formula; symmetry; theory; formation energy [eV per atom]
titanium palladium nickel germanide (TiPdNi2Ge2); P4mm; r2SCAN; -0.4